{"compound": "hexagonal TiMoN2", "space_group": "P-6m2, hexagonal", "method": "DFT-PBE", "cell volume per atom [Å³/atom]": 9.9}
{"compound": "orthorhombic Sn3SiO8", "space_group": "Immm, orthorhombic", "system": "+0.75% biaxial strain in the (001) plane", "method": "rSCAN", "electron band mass [m0]": 0.24}
{"compound": "Pb3GeSe4", "system": "2D form", "method": "DFT-PBE", "E_f [eV per atom]": -0.23}
{"compound": "CsNaMnF6", "space_group": "F-43m", "method": "DFT-PBEsol", "net magnetization [Bohr magnetons per atom]": 0.33}
{"compound": "NbMo5", "space_group": "Cmmm", "method": "DFT-PBE", "D(E) averaged from about 0.2 eV below to about 0.2 eV above EF [states/eV per atom]": 0.525}
{"compound": "monoclinic Sc2In2GaN5", "space_group": "Cm, monoclinic", "system": "+1.5% shear strain between [100] and [010]", "method": "DFT-r2SCAN", "average nearest-neighbor distance ⟨dNN⟩ [angstrom]": 2.198, "shortest Sc–X distance (X in the first shell) [angstrom]": 2.190, "longest Sc bond length in the first coordination shell [angstrom]": 2.350}
{"compound": "Hg4MgSeTe4", "space_group": "I-4", "system": "+1.5% uniaxial strain along [110]", "method": "r2SCANh", "calculated bandgap [eV]": 0.47}
{"compound": "tetragonal Ag2InSbO5", "space_group": "P4mm, tetragonal", "method": "r2SCAN+rVV10", "D(E) averaged from about 0.2 eV below to about 0.2 eV above EF [states/eV per atom]": 0.484}